Calculated properties

[rVV10] GeSe [R3̄m, no. 166], strained +1.2% in shear between [11̄00] and [112̄0]: energy relative to the unstrained structure = 0.381 meV atom⁻¹, stress in shear = 0.404 GPa
[r2SCAN+D3(BJ)-ATM] In₂Al₂PAs₃ [R3m, no. 160], strained +2.25% in shear between [11̄00] and [112̄0]: energy relative to the unstrained structure = 1.600 meV atom⁻¹, stress in shear = 0.924 GPa
[Stillinger-Weber (force field)] ZnSe [R3m, no. 160], (0001) biaxial strain, ε = -2%: energy relative to the unstrained structure = 6.353 meV atom⁻¹, mean in-plane normal stress in the tension-positive convention = -2.329 GPa
[HSE12s] GaAl₃N₃As [P3m1, no. 156], (0001) biaxial strain, ε = -2.4% (remark: doubtful): energy relative to the unstrained structure = 15.32 meV atom⁻¹
[PBEsol] ordered AlP₀.₅Sb₀.₅ [Pmc2₁, no. 26], (001) biaxial strain, ε = +0.5%: energy relative to the unstrained structure = 0.528 meV atom⁻¹, mean in-plane normal stress in the tension-positive convention = 0.727 GPa
[PET-OMat-S (machine-learned potential)] Y₃Au₂In [P4/mmm, no. 123], (100) plane strained biaxially by +2%, remaining dimensions unchanged: energy relative to the unstrained structure = 9.078 meV atom⁻¹, mean in-plane normal stress in the tension-positive convention = 2.847 GPa
[r2SCAN-L] zircon (ZrSiO₄), (110) plane strained biaxially by +2%, remaining dimensions unchanged: energy relative to the unstrained structure = 12.71 meV atom⁻¹, mean in-plane normal stress in the tension-positive convention = 9.623 GPa
[PET-OMat-S (machine-learned potential)] Zr₂Ir₃Cd₂ [R3̄m, no. 166], uniaxial [11̄00] strain of -1.2%: energy relative to the unstrained structure = 1.205 meV atom⁻¹, uniaxial normal stress (compression negative) = -1.686 GPa
[r2SCAN+rVV10] 2H-BaNiO₃, (101̄0) biaxial strain, ε = +1.5%: energy relative to the unstrained structure = 4.211 meV atom⁻¹, mean in-plane normal stress in the tension-positive convention = 3.372 GPa
[mBEEF] TiAu₄ [I4/m, no. 87], (110) biaxial strain, ε = +1.6%: energy relative to the unstrained structure = 5.002 meV atom⁻¹, mean in-plane normal stress in the tension-positive convention = 2.844 GPa
[SevenNet-0 (machine-learned potential)] BaSnF6 [R-3m], -2% uniaxial strain along [11-20]: energy relative to the unstrained structure = 0.997 meV atom⁻¹, uniaxial normal stress (compression negative) = -0.993 GPa
[SevenNet-l3i5 (machine-learned potential)] Pb₂CdS₂Se [Cm, no. 8], (001) biaxial strain, ε = +3%: energy relative to the unstrained structure = 8.316 meV atom⁻¹, mean in-plane normal stress in the tension-positive convention = 1.512 GPa
[LDA] In₂SnS [I4̄2d, no. 122], (001) biaxial strain, ε = -1.5%: energy relative to the unstrained structure = 2.368 meV atom⁻¹, mean in-plane normal stress in the tension-positive convention = -0.813 GPa
[BEEF-vdW] Hg₃SeTe₂ [I4̄m2, no. 119], uniaxial [100] strain of -2.25%: energy relative to the unstrained structure = 1.765 meV atom⁻¹, uniaxial normal stress (compression negative) = -0.708 GPa
[MS1] thortveitite-type Sc2Ge2O7 [C2/m], +0.75% biaxial strain in the (100) plane: energy relative to the unstrained structure = 0.659 meV atom⁻¹, mean in-plane normal stress in the tension-positive convention = 1.815 GPa
[optPBE-vdW] ordered Mg₀.₇₅Zn₀.₂₅Se [Amm2, no. 38], (010) biaxial strain, ε = -1%: energy relative to the unstrained structure = 1.265 meV atom⁻¹, mean in-plane normal stress in the tension-positive convention = -0.721 GPa
[LDA] CsRbGeCl4 [I4mm], +1% uniaxial strain along [110]: energy relative to the unstrained structure = 0.259 meV atom⁻¹, uniaxial normal stress (compression negative) = 0.270 GPa
[r2SCAN+rVV10] SO₃ [P2₁/c, no. 14], (010) biaxial strain, ε = +3%: energy relative to the unstrained structure = 1.930 meV atom⁻¹, mean in-plane normal stress in the tension-positive convention = 0.695 GPa
[LDA] SbS₂ [C2/m, no. 12], (001) biaxial strain, ε = +0.5%: energy relative to the unstrained structure = 0.308 meV atom⁻¹, mean in-plane normal stress in the tension-positive convention = 0.444 GPa
[r2SCAN] Na2YBiTe3Se [Pm], -2% biaxial strain in the (010) plane: energy relative to the unstrained structure = 5.254 meV atom⁻¹, mean in-plane normal stress in the tension-positive convention = -1.411 GPa
[MACE-MPA-0 (machine-learned potential)] Sc₂FeRuIn₂ [Amm2, no. 38], uniaxial [100] strain of +3.6%: energy relative to the unstrained structure = 9.895 meV atom⁻¹, uniaxial normal stress (compression negative) = 4.828 GPa
[WC] ordered In₀.₂₅Al₀.₇₅N [P3m1, no. 156], (0001) biaxial strain, ε = +0.8%: energy relative to the unstrained structure = 1.710 meV atom⁻¹, mean in-plane normal stress in the tension-positive convention = 2.873 GPa
[r2SCAN+rVV10] ZnIn₂SnN₄ [I4̄, no. 82], strained +4.5% in shear between [100] and [001]: energy relative to the unstrained structure = 8.352 meV atom⁻¹, stress in shear = 4.133 GPa
[r2SCAN] GaAl₂As₂Sb [I4̄m2, no. 119], +2.25% [100] uniaxial strain, lateral dimensions fixed: energy relative to the unstrained structure = 4.752 meV atom⁻¹, uniaxial normal stress (compression negative) = 2.701 GPa
[r2SCAN] cubic spinel Ge₃N₄, uniaxial [111] strain of +1.5%: energy relative to the unstrained structure = 3.751 meV atom⁻¹, uniaxial normal stress (compression negative) = 8.041 GPa
[r2SCAN+rVV10] Na2AgCl3 [Immm], +2% biaxial strain in the (001) plane, other dimensions held: energy relative to the unstrained structure = 4.113 meV atom⁻¹, mean in-plane normal stress in the tension-positive convention = 1.473 GPa
[GFN1-xTB (tight binding)] WSSe [R3m, no. 160], (0001) biaxial strain, ε = +1% (remark: doubtful: it relaxed to a cell whose proportions differ from the given one's by over 8%): energy relative to the unstrained structure = 2.419 meV atom⁻¹, mean in-plane normal stress in the tension-positive convention = 2.154 GPa
[SOGGA] MgHg₃SeTe₃ [R3m, no. 160], (0001) biaxial strain, ε = -1.6%: energy relative to the unstrained structure = 3.927 meV atom⁻¹, mean in-plane normal stress in the tension-positive convention = -1.209 GPa
[PET-MAD-S 1.6 (machine-learned potential)] Ca2BiSb2 [Immm], +1.2% biaxial strain in the (100) plane: energy relative to the unstrained structure = 1.897 meV atom⁻¹, mean in-plane normal stress in the tension-positive convention = 0.810 GPa
[r2SCAN] ScInN2 [C2/m], -1.2% uniaxial strain along [001]: energy relative to the unstrained structure = 1.748 meV atom⁻¹, uniaxial normal stress (compression negative) = -3.645 GPa
[PET-MAD-S 1.6+D3(BJ) (machine-learned potential)] Mo2W2Se7S [Cm], -1.5% uniaxial strain along [001]: energy relative to the unstrained structure = 2.490 meV atom⁻¹, uniaxial normal stress (compression negative) = -2.645 GPa
[r2SCAN] CeSnO₄ [P4/mmm, no. 123], (001) plane strained biaxially by -4.5%, remaining dimensions unchanged: energy relative to the unstrained structure = 87.06 meV atom⁻¹, mean in-plane normal stress in the tension-positive convention = -28.05 GPa